Computed values

GdN (space group Fm-3m); BEEF-vdW; net moment: 3.50 μB/atom; vs experiment: saturation moment per atom 3.3 μB (0 K)
VOCl (space group Pmmn); r2SCAN (remark: in its own antiferromagnetic order); net moment: 0.00 μB/atom